compound	case	theory	remark	result
β-Ga₂O₃	oxygen vacancy defect adjacent to a calcium dopant on a gallium site, charge 0, spin 1/2, on the O site with 3 Ga at a mean 1.91 Å and the Ga site with 6 O at a mean 2.00 Å, about C1 symmetry, nucleus: O with 3 Ga at 1.83 to 1.96 Å, 3.26 Å from the atom with the most spin	HSE	this charge is never the stable one	isotropic ¹⁷O hyperfine coupling a -12.5 MHz; axial ¹⁷O hyperfine coupling b (A∥ = a + 2b) -2.04 MHz; quadrupole coupling eQVzz/h of ¹⁷O 4.89 MHz; field-gradient asymmetry η 0.42; net spin on the atom (in its Voronoi cell) 0.024 electrons; net s spin on the atom (in its PAW sphere) 0.002 electrons
gaseous TiCl2(NH2)	name: amidodichlorotitanium	binary-encounter-Bethe (BEB) theory on G0W0 levels//ωB97X-D3(BJ)	not checked against measurements	electron-impact ionization rate coefficient (Maxwellian electrons, kT = 2 eV) 3.2e-16 m³/s; electron-impact ionization rate coefficient (Maxwellian electrons, kT = 3 eV) 2.8e-15 m³/s; electron-impact ionization rate coefficient (Maxwellian electrons, kT = 5 eV) 1.9e-14 m³/s; electron-impact ionization rate coefficient (Maxwellian electrons, kT = 10 eV) 9.6e-14 m³/s
gaseous CH3B(CH3)GeH2CH3	-	ωB97X-D3(BJ)	-	dipole moment 1.32 D
the gas-phase protolysis RhCl3 + H2O2 → Rh(OOH)Cl2 + HCl	-	CCSD(T)//ωB97X-D3(BJ)	the same calculation in ωB97M-V missed its lab check on transition metals' reaction enthalpies; a ground state's spin is unsure	reaction enthalpy at 298 K -15.3 kJ/mol
clean (111) surface of iridium	band of the rock of CH2 bonded to C and Zn (mixed with the rock of CH3 bonded to C; one mode per cell) at the reacting site before the step ZnEt* → Zn* + Et* (earlier: ZnEt2 dissociates at its bond to Et), 1.0 nm² cell	GGA-PBEsol	not checked against measurements	infrared intensity (per cell, field normal to the surface) 0.2 km/mol
corundum (Al₂O₃)	oxygen self-interstitial adjacent to a gallium dopant on an aluminum site, charge +1, spin 1/2, about C1 symmetry, nucleus: O with 3 Al at 1.87 to 2.01 Å and 1 Ga at 2.06 Å, 3.39 Å from the atom with the most spin	DD-PBE0 on HSE06 geometries	-	isotropic ¹⁷O hyperfine coupling a -9.70 MHz; axial ¹⁷O hyperfine coupling b (A∥ = a + 2b) -4.82 MHz; quadrupole coupling eQVzz/h of ¹⁷O 2.46 MHz; net spin on the atom (in its Voronoi cell) 0.026 electrons
(101) surface of α-cristobalite SiO₂ with 4.9 Q³ silanols per nm²	reaction Zr-O-H* + Ti(OMe)4 → Zr-O-Ti(OMe)3* + MeOH (next cycle's ligand exchange; following O-H* + ZrCl4 → O-ZrCl3* + HCl and then O-ZrCl3* + H2O → O-ZrCl2(OH)* + HCl and then O-ZrCl2(OH)* + H2O → O-ZrCl(OH)2* + HCl and then O-ZrCl(OH)2* + H2O → O-Zr(OH)3* + HCl; the grafted Zr is bonded to one O and one OH of the surface), 1.63 nm² cell	r²SCAN+rVV10	this method missed its lab check on barriers	activation barrier (from the adsorbed state) 0.86 eV; transition-state energy (relative to the separated reactants) -1.31 eV; reverse barrier (from the adsorbed products) 0.80 eV; overall barrier (largest rise from any state to a later one, desorption included) 1.33 eV
amorphous In-Zn oxide (In:Zn = 1:3)	O atom (bonded to 1 In and 3 Zn at 1.97 to 2.22 Å), defect-free, quenched sample 6	LAK on r²SCAN geometries	such values missed their lab check; a learned potential made the glass	quadrupole coupling C_Q of ¹⁷O -2.73 MHz
2×1-reconstructed Si(100) surface with each dimer atom capped by a single hydrogen atom	reaction Si-H* + B(OEt)3 → Si-B(OEt)2* + EtOH (ligand exchange on a hydrogen-ended surface), 1.18 nm² cell	HSE06-D3(BJ)//r²SCAN+rVV10 with a ωB97M-V cluster correction	not checked against measurements	activation barrier (from the adsorbed state) 2.05 eV; transition-state energy (relative to the separated reactants) 1.45 eV; reverse barrier (from the adsorbed products) 0.73 eV; overall barrier (largest rise from any state to a later one, desorption included) 2.05 eV
Mg+Ta co-substituted Hf₀.₅Zr₀.₅O₂ with the tetragonal P42/nmc structure (cation-site fractions: 6.25% Mg, 12.5% Ta)	stress-free, one quasi-random Hf13Zr13Ta4Mg2O64 cell	r²SCAN+rVV10	the tetragonal cell is distorted, and is tetragonal only on average	mean Born effective charge of Ta 6.25 e; mean Born effective charge of Hf 5.26 e; mean Born effective charge of Zr 5.37 e; mean Born effective charge of Mg 2.33 e; mean Born effective charge of O -2.62 e
V_O near the a-HfO₂/a-In₂O₃ interface	5.0 Å into the amorphous In2O3 from interface 1, at a site bonded to 4 In, Fermi level at the VBM of amorphous In2O3, against O2 molecules	HSE	one site in one model; not checked against measurements	formation energy (charge 0) 2.90 eV
In-Ga-Zn oxide (amorphous, 2:1:2 metal atomic ratio)	Ga atom (bonded to 4 O; 3.54 Å from the defect) at an O vacancy (charge +2; the missing O was bonded to 2 In, 1 Ga and 1 Zn; nearest metals Ga at 1.6 Å, Zn at 1.9 Å, In at 2.5 Å, In at 2.7 Å and In at 3.3 Å)	r²SCAN	not checked against measurements; a learned potential made the glass; includes a lasting rearrangement of the glass; without the cell's charged background, about 0.2 eV higher per unit of positive charge; with the core hole its sign may differ	initial-state Ga 1s binding-energy shift (relative to its element's mean in the defect-free film) 0.88 eV; initial-state Ga 1s binding-energy shift (relative to the same atom without the defect) 0.75 eV